compound & space group & system & method & atomic magnetic moment of indium [μB] & relaxation volume ΔV_rel [Å^3] & d_min(In-Ta) [Å] & d_min(In-Al) [Å] \\
\hline
hexagonal Ta2AlC & P6_3/mmc & point defect In(Al) & DFT-r2SCAN & 0 & 5.1 & 2.88 & 3.11 \\